DFT results

AgCoZr4 (No. 124) was studied in HISS, where its computed band gap equals 0.0 eV.
Within HSE06+D3(BJ), Nb10O3Se (No. 38) is found to have a computed band gap of 0.0 eV.
Within DFT-r2SCAN, a (001) film of Fe5Co6Al (about 12 Å thick ({110} on the underlying cubic axes), with Ni for the outermost Co) is found to have a computed band gap of 0.0 eV.
Within rVV10, an atomically thin sheet of As2CaGe2 (No. 166) (1L) is found to have a computed band gap of 0.8 eV.